DFT results

optB88-vdW//r²SCAN+rVV10 gives tetrakis(dimethylamido)hafnium adsorbed on a full inhibitor layer of bis(dimethylamino)dimethylsilane (bound by SiMe2(NMe2)2 + H* → SiC4H12N* + C2H7N; 2.3 per nm²) on hydroxylated monoclinic ZrO2(-111), with 4.5 bridging OH per nm² (1.33 nm² cell) (remark: not checked against measurements; the reference layer relaxed to a lower form) a non-dissociative adsorption energy (negative if bound) of -0.76 eV.

HSE06 on r²SCAN geometries predicts that interstitial H (charge 0; as H on metal; nearest metals Zn at 1.8 Å, Zn at 1.8 Å, Zn at 2.1 Å, Zn at 2.4 Å and Ga at 3.0 Å) in amorphous In-Ga-Zn-O (In:Ga:Zn = 1:3:6) (remark: not checked against measurements; a learned potential made the glass; the structure isn't a minimum in HSE06; this form is never the stable one in HSE06) has a second-moment width √M_2 of the full In, Ga and H ESR hyperfine envelope of 13.7 mT, a residual In, Ga and H hyperfine-induced ESR width without the dominant nucleus (SD of the full spectrum about its centre) of 4.9 mT and a spin participation ratio (as a fraction of a cell of about 150 atoms) of 0.059.

optB88-vdW//r²SCAN+rVV10 predicts that the reaction Ru(EtCp)2 → Ru(EtCp)* + EtCp* (Ru(EtCp)2 = bis(ethylcyclopentadienyl)ruthenium) on bare amorphous Al2O3 (1.11 nm² cell) (remark: r2SCAN+rVV10 missed its lab check on barriers; one patch of a glass that a learned potential made; the saddle covers only part of the step) has a saddle-point energy relative to the isolated reactants of 0.34 eV.

DD-RSH-CAM gives interstitial Ag in wurtzite AlN in P63mc an Ag–N nearest-neighbour bond length for charge +3 of 2.19 angstrom, an Ag–N nearest-neighbour bond length for charge +2 of 2.06 angstrom, an Ag–N nearest-neighbour bond length for charge +1 of 2.05 angstrom, an Ag–N nearest-neighbour bond length for charge 0 of 2.08 angstrom and an Ag–N nearest-neighbour bond length for charge -1 of 2.05 angstrom.

rev-vdW-DF2 predicts that freestanding monolayer 2H-MoS2 with CH at the S site (remark: a carrier spreads over the cell; not checked against measurements) has a formation energy when neutral (from graphite, H2 gas and α-S) of 2.71 eV.

rev-vdW-DF2 predicts that EtCp adsorbed on Al-terminated RuAl(100) has an adsorbate net charge from Bader charge analysis of -0.82 e, a ΔΦ (after minus before adsorption) at one adsorbate per 1.07 nm² of 0.03 eV and an ω_max of the adsorbate (harmonic) of 3106 cm⁻¹.

r²SCAN+rVV10 on rescaled rev-vdW-DF2 geometries predicts that outward diffusion of O at the Si-terminated C54-TiSi2(111) surface (axes a < b < c, the most weakly bound atom of an adsorbed layer of 10.3 O atoms/nm² (7 per cell), with the others left on the surface, from its most stable site 2.15 to 4.3 Å deep to that up to 2.15 Å deep) (remark: not checked against measurements; the clean surface is partly reconstructed) has an overall energy barrier without zero-point correction of 0.26 eV.

scalar-relativistic ωB97M-V gives a free pair of neutral magnesium and krypton atoms (lowest electronic state found, unrestricted calculation) (remark: unlike r2SCAN's) a net number of unpaired electrons at 0.3 Å of 2, a net number of unpaired electrons at 0.35 Å of 2, a net number of unpaired electrons at 0.4 Å of 2, a net number of unpaired electrons at 0.45 Å of 2, a net number of unpaired electrons at 0.5 Å of 2 and a net number of unpaired electrons at 0.6 Å of 2.

LAK on r²SCAN geometries predicts that an O atom (bonded to 1 In and 2 Ga; 3.45 Å from the defect) at an O vacancy (charge 0; the missing O was bonded to 1 In and 2 Ga; nearest metals Ga at 1.6 Å, Ga at 1.9 Å, In at 2.0 Å, Ga at 3.2 Å and In at 3.2 Å) in amorphous In-Ga oxide (In:Ga = 3:1) (remark: such values missed their lab check; a learned potential made the glass) has a nuclear quadrupole coupling constant C_Q of ¹⁷O of 5.71 MHz.

B2GP-PLYP-D3(BJ)//ωB97X-D3(BJ) gives H⁻ production by DEA to gas-phase AlH(SiH3) with Al(SiH3) as the neutral fragment (remark: not checked against measurements) a 0 K thermochemical threshold energy of 1.63 eV.

r²SCAN on HSE06 geometries predicts that Al on Si's site next to interstitial O in 4H-SiC in P63mc (4H polytype, charge 0, spin 1/2, on the quasi-cubic site of Si, about Cs symmetry, nucleus: Al with 1 O at 1.86 Å and 4 C at 1.93 to 2.36 Å, part of the defect, 2.36 Å from the atom with the most spin) has a ²⁷Al quadrupolar coupling constant of 19.9 MHz and a site spin magnetisation (Voronoi-cell integration) of 0.013 electrons.

PBE0-D3(BJ) gives gaseous MgCp2(OH2) a molecular dipole of 3.86 D, an energy of the highest-lying occupied molecular orbital of -5.84 eV, a calculated E_LUMO − E_HOMO of 5.01 eV, a zero-point vibrational energy of 502.8 kJ/mol, a S°_298 of 472 J/(mol K) and a harmonic frequency of the mode with the highest IR intensity of 785 cm⁻¹.

r²SCAN gives an O atom (bonded to 2 In and 1 Zn; to 3 In and 1 Zn without the defect; 2.55 Å from the defect) at an O vacancy holding one H (charge +1; as H on metal; the missing O was bonded to 1 In, 1 Ga and 2 Zn; nearest metals Ga at 1.7 Å, In at 2.2 Å, Zn at 2.9 Å, Zn at 3.0 Å and Zn at 3.0 Å) in amorphous In-Ga-Zn-O (In:Ga:Zn = 3:1:2) (remark: such values missed their lab check; a learned potential made the glass; includes a lasting rearrangement of the glass; the sign means little, as η is near 1) a nuclear quadrupole coupling constant C_Q of ¹⁷O of 4.58 MHz and an EFG asymmetry parameter η of 0.93.

r²SCAN ΔSCF on r²SCAN+rVV10 geometries gives a Si atom (in Cl2HSi; bonded to H and 2 Cl, and to Si of the surface) of reacted SiHCl3 (split into Cl2HSi (on Ni and Si) and Cl (on Si)) on clean NiSi(010) (Pnma setting, b the shortest axis) (adsorbed at a surface density of 0.89 × 10¹⁴ per cm²) (remark: not checked against measurements; the thin slab distorts; the surface is metastable, as it has a lower form; other products may be lower) a work-function-corrected Si 2p3/2 binding-energy shift (φ of the adsorbate-free surface added) relative to Si coordinated by H and 3 Cl in the free SiHCl3 molecule of -3.41 eV, an initial-state part of the Si 2p3/2 shift (relative to Si bonded to H and 3 Cl in gaseous SiHCl3, after adding the adsorbate-free surface's work function) of -0.77 eV and a final-state (screening) part of the Si 2p3/2 shift (relative to Si bonded to H and 3 Cl in gaseous SiHCl3, after adding the adsorbate-free surface's work function) of -2.64 eV.

scalar-relativistic ωB97M-V gives a free pair of neutral aluminum and molybdenum atoms (energies in the center-of-mass system, collision at zero impact parameter, lowest state found) (remark: not checked against measurements) a minimum internuclear distance at a collision energy of 1 eV of 1.949 angstrom, a minimum internuclear distance at a collision energy of 3 eV of 1.766 angstrom, a minimum internuclear distance at a collision energy of 10 eV of 1.527 angstrom, a minimum internuclear distance at a collision energy of 30 eV of 1.281 angstrom, a minimum internuclear distance at a collision energy of 100 eV of 1.006 angstrom and a minimum internuclear distance at a collision energy of 300 eV of 0.744 angstrom.

r²SCAN on HSE06 geometries predicts that interstitial C in beta-Si3N4 in P63/m (charge 0, spin 1, about Cs symmetry, nucleus: N with 1 C at 1.40 Å, part of the defect and with the most spin) has a ¹⁴N nuclear quadrupole coupling constant of -1.62 MHz and a site spin magnetisation (Voronoi-cell integration) of 1.482 electrons.

RPBE ΔSCF on r²SCAN+rVV10 geometries gives a surface Al atom (bonded to 6 Ni and 2 Al, and to O of the adsorbate; 0.2 Å above the adsorbate-free surface's top heavy atom) beside intact adsorbed EtOH on bare NiAl(110) (coverage 1.08 per nm²) (remark: its lab check passed, but had no case like this; its calibration, in a metal, may not carry over) an Al 2p3/2 BE (vs. E_F, one-point calibration to experiment) of 72.91 eV.

optB88-vdW//rev-vdW-DF2 predicts that TiF4* ⟶ TiF3* + F* at the Al-terminated (110) facet of γ-phase TiAl (remark: the same calculation in rev-vdW-DF2 missed its lab check) has an activation energy (E_a) relative to the adsorbed reactant state of 1.08 eV and an E_TS relative to the gas-phase reactant of -1.58 eV.

PBE0-D3(BJ) predicts that the gas-phase reaction P(NEtMe)3 → P(NHMe)(NEtMe)2 + C2H4 (remark: not checked against measurements) has a single-step enthalpy barrier at 298 K of 267.8 kJ/mol and an entropy of activation at 298 K and 1 bar (one step) of -9 J/(mol K).

PBE0-D3(BJ)//ωB97X-D3(BJ) predicts that the gas-phase dissociative electron attachment e⁻ + Mo(Me-amd)2 → Mo(Me-amd)⁻ + Me-amd (Me-amd: N,N'-dimethylacetamidinato) (remark: not checked against measurements; a ground state's spin is unsure) has a 0 K thermochemical threshold energy of 4.27 eV.

r²SCAN gives the interstitial Frank partial in BP in F-43m, No. 216 (b = 1/3⟨111⟩, line direction ⟨110⟩, stacking fault on (111), lowest-energy core structure found, dislocation dipole array with core separation 16 Å) (remark: not checked against measurements) a lowest Voronoi volume change per atom with respect to the bulk, B core of -14.1 % and an upper limit of the per-atom Voronoi volume change with respect to the perfect crystal, B core of 15.9 %.

PBEsol ΔSCF on r²SCAN+rVV10 geometries gives a Si atom (in a molecule with no bond to the surface; bonded to N and 3 C) of intact adsorbed SiMe3(NEt2) on hydroxylated α-cristobalite SiO2(101) (single silanols, 4.9 OH/nm²) (adsorbed at a surface density of 0.61 × 10¹⁴ per cm²) (remark: not checked against measurements) a core-level Si 2p3/2 binding-energy shift (relative to Si bonded to N and 3 C in gaseous SiMe3(NEt2)) of 0.15 eV.

PBEsol on r²SCAN geometries predicts that Al_In at the (0001) I2 stacking fault in InN in P63mc, No. 186 (q = 0) (remark: not checked against measurements) has an E_seg at the site nearest the fault plane, negative for binding of 0.024 eV and a minimum segregation energy among sites near the fault, negative if attractive of 0.001 eV.

r²SCAN predicts that a Ga atom (with a share of the trapped electrons; neighbours O at 1.86, 1.86 and 1.88 Å; nearest metal Zn at 2.45 Å; 1.96 Å from the defect) at an O vacancy (charge 0; the missing O was bonded to 1 In, 1 Ga and 1 Zn; nearest metals Zn at 1.3 Å, Ga at 2.0 Å, In at 2.4 Å, Ga at 3.2 Å and Ga at 3.5 Å) in a-InGaZnO4 (cooling rate 270 K/ps) (remark: not checked against measurements; a learned potential made the glass; with the core hole its sign may differ) has an initial-state gallium 1s core-electron binding energy minus its mean value in the film without defects of 0.13 eV and a Ga 1s binding energy shift in the initial-state approximation, relative to the same atom without the defect of 0.33 eV.

r²SCAN+rVV10 predicts that the reaction S-S + HF → S-F + H-S of one molecule with one S-S bond in a-GeS2 (at one 2.06 Å bond picked for a low transition state, with the attacked S bonded to 2 S, and the leaving S to 1 S and 1 Ge at an angle of 96° to the bond) (remark: a learned potential made the glass) has a change in zero-point energy on forming the prereaction complex from the gas-phase molecule and the empty glass of 0.04 eV and a zero-point energy correction to the reaction energy (relative to the free gas and the empty glass) of 0.02 eV.

CCSD(T)//ωB97X-D3(BJ) gives the gas-phase dissociative electron attachment e⁻ + NbFCl → NbCl⁻ + F (remark: not checked against measurements; a ground state's spin is unsure) a 0 K thermochemical threshold energy of 5.50 eV.

r²SCAN+rVV10 gives Zr_W defect in a free-standing 2H-WS2 monolayer (remark: a lower bound, as the guest's own compounds aren't counted; not checked against measurements) an E_form (neutral, W-rich, hcp Zr reservoir) of -0.64 eV and an E_form (neutral, S-rich, hcp Zr reservoir) of -3.19 eV.

r²SCAN-D4//ωB97X-D3(BJ) predicts that the gas-phase dissociative electron attachment e⁻ + PtBr3 → PtBr2⁻ + Br (remark: not checked against measurements) has a 0 K thermochemical threshold energy of -1.53 eV.

TASK on r²SCAN geometries predicts that 4H-SiC (P63mc) at a substitutional Sb doping level of 3.8×10²⁰/cm³ (0.781% of Si lattice sites) (neutral dopant in a periodic supercell, hexagonal site with 4 C neighbors, undoped r2SCAN lattice parameters, 3m site symmetry, without SOC) (remark: the same calculation in HSE06 missed its lab check; another form is close in energy, and other methods may prefer it) has an optical mass m_opt of the unperturbed host bands filled to the same electron concentration of 0.391 mₑ and an unscreened plasma energy of the undoped host in the rigid-band approximation at the same electron concentration of 1.15 eV.

a collision-limit estimate on CCSD(T)//PBE0-D3(BJ) with Lindemann falloff gives the gas-phase reaction CHF3 → CHF2 + F (remark: not checked against measurements) a log10 of the upper-bound first-order rate constant (s⁻¹) at 300 °C under 100 Pa of N2 of -32.9.

r²SCAN+rVV10 predicts that a single N atom on a pristine freestanding 1H-WS2 monolayer (position: landing site) has an ω_max of the guest (harmonic, fixed sheet) of 815 cm⁻¹ and a 2nd highest harmonic wavenumber of the guest with the sheet frozen of 179 cm⁻¹.

HSE06 on r²SCAN+rVV10 geometries predicts that polar orthorhombic (Pca21) ZrO2 with Ti on 6.25% of the cation sites ((001) film at 0% biaxial strain, one quasi-random Zr30Ti2O64 cell, uniform polarization reversal with oxygen crossing the cation planes, through Pbcm) has a calculated bandgap (at the transition state) of 4.8 eV.